* CoBe7Al4 in R-3m: DFT (r2SCAN) E_form -0.1 eV per atom
* NbRuSb half-Heusler: DFT (r2SCAN) net spin moment 0.0 μB/atom
* rhombohedral Ti2Mo5S13 in No. 146: DFT (LDA) crystal density 4.97 g/cm^3
* rhombohedral SrNi12B6 (10-11) in No. 166, spin-restricted: DFT (r2SCAN) γ_surf 2.1 J/m2